Simulation summary

When the reaction MoO₂(CH₃)I* + H* → MoO₂I* + CH₄* on the Mo(110) surface is calculated with harmonic transition-state theory on rev-vdW-DF2 (remark: this method missed its lab check on barriers; a bond is so stretched that an adsorbate may be little more than its pieces; the saddle is only one stage's, and another may be higher; DFT didn't follow the whole path), the log10 kb (s⁻¹ per site, unit coverages) at 300 °C is 6.8. We ran rev-vdW-DF2 on an ordered monolayer of the thiol C10H5F17S (R-SH → RS* + ½ H2, R = 1H,1H,2H,2H-perfluorodecyl) on clean silver (111) surface (remark: this kind of calculation missed its lab check; without the metal adatoms that real thiolates bind) and found that its surface coverage that minimizes the energy per molecule (out of 2.32, 2.78 and 3.47) is 2.32 molecules/nm². We ran r2SCAN meta-GGA on an O atom (bonded to 3 In; to 3 In and 1 Zn without the defect; 3.14 Å from the defect) at an O vacancy holding two H (charge +2; as one H on metal and a hydroxyl; the missing O was bonded to 2 Ga and 1 Zn; nearest metals Ga at 1.9 Å, Ga at 1.9 Å, Zn at 2.6 Å, In at 3.6 Å and Ga at 3.8 Å) in low-density amorphous structure of InGaZnO₄ at 5.24 grams per cubic centimetre (remark: not checked against measurements; a learned potential made the glass; without the cell's charged background, about 0.2 eV higher per unit of positive charge; with the core hole its sign may differ) and found that its initial-state contribution to the O 1s binding energy shift from the average over O atoms in the defect-free film is -0.57 eV and its initial-state contribution to the O 1s binding energy shift, referenced to the same atom with no defect present is -0.38 eV. When a Cl atom (in ClMoO2; bonded to Mo) of the adsorbed product of the step O-H* + MoO2Cl2 → O-MoO2Cl* + HCl on (001)-oriented anatase TiO₂ after surface hydroxylation (4.7 × 10¹⁴ terminal OH groups/cm²) (θ = 0.78 nm⁻²) is calculated with r2SCAN ΔSCF on r2SCAN+rVV10 geometries (remark: not checked against measurements; the real surface's full reconstruction is left out; the product may have lower forms), the EB(Cl 2p3/2) − EB(Cl 2p3/2, Cl bonded to Mo in MoO₂Cl₂ gas) is -1.83 eV, the Cl 2p3/2 CLS in the initial-state approximation, relative to Cl bonded to Mo in isolated MoO₂Cl₂ molecules is -0.46 eV and the final-state term of ΔBE(Cl 2p3/2) vs. gas-phase MoO₂Cl₂ (reference Cl bonded to Mo) is -1.37 eV. When the gas-phase reaction SnMe3(OSiMe3) → SnMe3 + OSiMe3 is calculated with a collision-limit estimate on CCSD(T)//PBE0-D3(BJ) (remark: not checked against measurements), the log10 of an upper bound on the high-pressure rate constant in s⁻¹ at 200 °C is -28.6, the log10 of an upper bound on the high-pressure rate constant in s⁻¹ at 300 °C is -20.2 and the log10 of an upper bound on the high-pressure rate constant in s⁻¹ at 400 °C is -14.3. When the reaction SnH* + 3 F* → Sn vacancy + SnHF3(g) at a top Sn atom (originally bonded to 5 O and 1 F) on fluorinated rutile SnO₂ (110) facet with 9.3 × 10¹⁴ F atoms/cm² (1.29 nm² slab cell) is calculated with r2SCAN+rVV10 (remark: not checked against measurements; a state may be metastable; sensitive to the slab's thickness), the desorption energy of the volatile etch product is 5.60 eV. We ran r2SCAN-D4//ωB97X-D3(BJ) on the protonolysis reaction BCl₃(g) + NH₃(g) → BCl₂NH₂(g) + HCl(g) (remark: the same calculation in ωB97M-V missed its lab check on activation energies) and found that its ΔH‡ (298 K, singlet path, vs. separated reactants) is 3.5 kJ/mol. We ran DFT (PBEsol) on the Al-for-Zr substitution in a metal-insulator-metal structure (TiN(111) electrodes, orthorhombic Hf₀.₅Zr₀.₅O₂, 5.6 excess O per nm²) (in orthorhombic Hf₀.₅Zr₀.₅O₂, 3.1 Å from the outermost electrode plane at interface 2, site coordinated by 6 O, areal density 6.3×10¹³ cm⁻²) (remark: one site in one model; the oxide holds a little charge at the Fermi level; only its sign was checked against measurements) and found that its ΔΦe, positive for increasing effective work function is 0.09 eV.